1. B$_4$P$_3$N (Imm2): MACE-MPA-0 (machine-learned potential) (remark: doubtful: it includes the strain energy of another functional's geometry) mixing energy relative to BN and BP in the Fmm2 structure 230.1 meV atom⁻¹